amorphous GeSe, reaction Ge-Ge + H2O → Ge-OH + H-Ge of one molecule with one Ge-Ge bond, at one 2.56 Å bond picked as typical, with the attacked Ge bonded to 1 Se and 2 Ge, and the leaving Ge to 1 Se and 3 Ge at angles of 98°, 128° and 132° to the bond, with the molecule beside it, before it reacts by r2SCAN+rVV10 (remark: a learned potential made the glass; other bonds change too) => net charge on the attacked Ge by Bader partitioning 0.36 e, q$_{Bader}$(leaving Ge) 0.30 e, q$_{Bader}$(O of the molecule) -1.30 e, q$_{Bader}$(transferred H) 0.62 e
rearranged form of fluorinated α-Al2O3(1-102), with terminal F and bridging F, after adsorbing 3.3 HF per nm², cell area 1.22 nm² by r2SCAN+rVV10 (remark: a rebuilt layer, which a real surface needn't reach) => ⟨q$_{Bader}$⟩, added H, CN_O = 1 0.65 e, ⟨d(H–O)⟩ for added H bonded to 1 O 0.980 Å